{"compound": "α-cristobalite SiO2(101) with 4.9 single silanols per nm²", "system": "band of the Hf-O stretch of OH bonded to Hf (mixed with the bend of OH bonded to Hf; 2 modes per cell) at the reacting site after the step Hf-O-H* + Zr(NMe2)4 → Hf-O-Zr(NMe2)3* + HNMe2 (earlier: HfCl4 binds at O-H and loses Cl as HCl, then H2O replaces the grafted group's Cl with OH, releasing HCl (three times)), 1.6 nm² cell", "method": "r2SCAN+rVV10", "remark": "not checked against measurements; the product may have lower forms; less sure, as it couples to atoms that were held", "I_IR per cell (E ⊥ surface) [km/mol]": 1.4}